Computed values

r2SCAN+rVV10 predicts that AlMe3 adsorbed on amorphous SiO2 with 4.1 F per nm² (coverage 0.69 per nm², intact) (remark: not checked against measurements; one small patch, and a learned potential made the glass; counts from the monomer, though the vapour can be largely dimers; the surface is metastable, as it has a lower form; at best metastable, as a reacted form is lower in r2SCAN+rVV10) has an adsorption energy (negative if bound) of -0.59 eV.